Calculated properties

crystal & system & functional & remark & result \\
\hline
Ru(0001) + 1/4 ML O (hcp hollows, 2×2) & band of the umbrella of CH3 bonded to three Ru (one mode per cell) at the reacting site after the step AlMe3 → AlMe2* + Me*, lateral cell size 1.0 nm² & r²SCAN+rVV10 & such values missed their lab check in r2SCAN+rVV10; the product may have lower forms & wave number (harmonic) 1263 cm-1; harmonic freq. (deuterated, H → D) 938 cm-1 \\
(0001) face of 4H-SiC with one hydrogen atom bonded to every surface silicon atom & etch step (*C)3Si• + Cl2(g) → (*C)3SiCl + Cl(g) (the dangling bond taking Cl from Cl2), periodic slab with a lateral area of 0.98 nm² & HSE06-D3(BJ)//r²SCAN+rVV10 with a ωB97M-V cluster correction & not checked against measurements; on the hexagonally stacked one of this polytype's two terraces; without the halogen atom's spin-orbit coupling & reaction energy from separated reactants to separated products -2.54 eV \\
protolysis reaction WCl6(g) + (CH3)3CNH2(g) → W((CH3)3CNH)Cl5(g) + HCl(g) & - & PW6B95-D3(BJ)//ωB97X-D3(BJ) & the same calculation in ωB97M-V missed its lab check on activation energies & ΔH‡(298 K) relative to separated reactants on the singlet surface 83.9 kJ/mol \\
gas-phase dissociation P(NHMe)3 → P(NHMe)2 + NHMe & - & r²SCAN-D4//ωB97X-D3(BJ) & not checked against measurements & BDE at 0 K 2.97 eV \\
clean m-HfO2(-111) & surface Hf atom (bonded to 6 O, and to F of the adsorbate; 1.4 Å below the adsorbate-free surface's top heavy atom; one of 2 alike) beside intact adsorbed SiF4, surface concentration Γ = 0.76 nm⁻² & HSE06 ΔSCF on r²SCAN+rVV10 geometries & its lab check passed, but had no case like this; its calibration, in a metal, may not carry over; at best metastable, as a reacted form is lower; less sure for a transition metal in a compound & BE(Hf 4f7/2) relative to E_vac of the surface prior to adsorption (single-line experimental calibration) 21.80 eV \\
MoCp(CO)2(NO) adsorbed on Mo(110) precovered with 6.8 O per nm² & simulation cell of 1.75 nm² in the surface plane & rev-vdW-DF2 & this method missed its lab check on clean surfaces; an adsorbed state may be short-lived; it may split as it lands & change in adsorption energy relative to the clean surface (positive = weaker binding) 0.73 eV \\
inward diffusion of H at the Si/Ti-terminated TiSi(210) surface & axes b < c < a, 1.0 H atoms/nm², from its most stable site on the surface to that up to 2.15 Å deep & rev-vdW-DF2 & not checked against measurements & overall barrier height excluding zero-point energy 0.49 eV; zero-point energy (ZPE) contribution to the activation barrier 0.01 eV; pre-exponential factor k0 of the rate coefficient at 300 °C 8.9e+12 s⁻¹ \\
Pt growth on Pt(111) by thermal ALD, half-cycle A: Pt(CH3)2(CO)2, half-cycle B: H2O2 & doses: 10 Pa for 2 s then 100 Pa for 10 s, with 5 s purges & a mean-field microkinetic model on RPBE//rev-vdW-DF2 (worse than guessing on published processes) & this model missed its lab check; the model has no sink for the precursor's carbon, so any that stays limits growth; no sign that the precursor is stable; saturation is unsure, as dense layers rebuild the surface; near this end, etching may be this functional's error & upper temperature limit of the ALD window (scanned from 50 to 400 °C) 375 °C \\
amorphous indium-gallium oxide (1:2 In:Ga) & without defects & r²SCAN with semicore states & such values missed their lab check; a learned potential made the glass & site- and sample-averaged magnitude of the quadrupolar coupling C_Q for ¹⁷O (8 quenched samples) 4.51 MHz; average absolute oxygen-17 quadrupole coupling constant C_Q (smallest of 8 quenched samples) 4.31 MHz; ¹⁷O ⟨abs(C_Q)⟩ (max over 8 quenched cells) 4.81 MHz; 1σ variation of the mean ¹⁷O C_Q magnitude across 8 quenched samples 0.17 MHz; gallium-71 mean absolute C_Q (average of 8 quenched samples) 18.5 MHz; gallium-71 mean absolute C_Q (min of 8 quenched samples) 17.2 MHz \\
N2O on O/Ir(111) at an O precoverage of 9.7 atoms/nm² & simulation cell of 1.03 nm² in the surface plane & RPBE//rev-vdW-DF2 & the same calculation in rev-vdW-DF2 missed its lab check on clean surfaces; the search may have missed a lower arrangement of the layer & binding energy to the surface (negative if bound) 0.12 eV \\
Si(110), with one H on each top Si atom & etch step H2O2(g) → H2O (near the surface, with no covalent bond to it) + O (on the site's own Si and its neighbour Si), with the surface's Si-Si (the named bond) parted (the first reaction of H2O2 near the Si-Si chain bond of (*Si)(*SiH)2SiH), 1.25 nm² cell & r²SCAN+rVV10 & - & change in outward dipole moment per cell from the initial surface to the transition state -0.04 e Å; Hirshfeld atomic charge q(Si) of the reacting atom at the TS 0.11 e; shift in the cell's outward dipole moment in the adsorbed-product state, referenced to the surface before the step -0.06 e Å \\
the reaction Hf(NH3)I3* → HfI3* + NH3* on Hf/N-terminated HfN(100) & - & harmonic transition-state theory on r²SCAN+rVV10//rev-vdW-DF2 & the same calculation in rev-vdW-DF2 missed its lab check on barriers & base-10 logarithm of the forward reaction rate constant in s⁻¹ at 200 °C 7.1; base-10 logarithm of the forward reaction rate constant in s⁻¹ at 300 °C 8.1; base-10 logarithm of the forward reaction rate constant in s⁻¹ at 400 °C 8.8 \\
NH2/NH-terminated β-Si3N4(0001) (6.0 NH2 nm⁻², 6.0 NH nm⁻²) & band of the rock of CH2 bonded to C and N (mixed with the rock of CH3 bonded to C; the lower in wavenumber of 2 such; one mode per cell) at the reacting site after the step N-Hf(NH2)(NEtMe)2* + NH3 → N-Hf(NH2)2(NEtMe)* + HNEtMe (earlier: Hf(NEtMe)4 binds at N-H and loses NEtMe as HNEtMe, then NH3 replaces the grafted group's NEtMe with NH2, releasing HNEtMe), lateral cell size 1.5 nm² & rev-vdW-DF2 & such values missed their lab check in r2SCAN+rVV10; the product may have lower forms & wave number (harmonic) 782 cm-1 \\
amorphous In-Ga-Zn-O (In:Ga:Zn = 2:1:2) & In atom (bonded to 6 O; 3.55 Å from the defect) at interstitial H (charge -1; as H on metal; nearest metals Zn at 1.6 Å, In at 1.9 Å, Ga at 3.4 Å, Zn at 3.5 Å and Zn at 3.5 Å) & HSE06 on r²SCAN geometries & such values missed their lab check, which had only other elements; a learned potential made the glass; usually not the lowest form at this charge & ¹¹⁵In quadrupolar coupling constant C_Q -313 MHz \\
amorphous indium-gallium oxide (2:1 In:Ga) & O atom (bonded to 1 In and 2 Ga; 3.25 Å from the defect) at interstitial H (charge +1; as a hydroxyl; nearest metals Ga at 2.4 Å, In at 2.6 Å, Ga at 2.7 Å, In at 2.7 Å and Ga at 2.8 Å) & LAK on r²SCAN geometries & such values missed their lab check; a learned potential made the glass & NQCC C_Q for ¹⁷O 4.96 MHz \\
perovskite-type SrTiO3/SrHfO3 superlattice with (001) interfaces & 2 and 2 cation planes in turn, stress-free, space group Pmc21, pseudocubic axes a ≤ b, single domain at 0 K and fixed strain & r²SCAN+rVV10 with PBEsol's Born charges and ε∞ & this method missed its lab check; the cell is polar, so this may be a frozen ferroelectric's response; omits the quantum motion that keeps real SrTiO3 non-polar & lowest principal static dielectric constant 30.6; second-largest eigenvalue of the total (electronic + ionic) dielectric tensor 38.4; static dielectric constant εs (largest principal component) 42.3 \\